Computed values

Q: What does LAK on r2SCAN geometries give for an In atom (bonded to 5 O at 2.10 to 2.25 Å) in low-density non-crystalline InGaZnO$_{4}$ (mass density 5.24 g/cm³) (defect-free, melt-quenched sample 1) (remark: such values missed their lab check, which had only other elements; a learned potential made the glass)?
A: The quadrupole coupling constant C_Q of ¹¹⁵In is 223 MHz.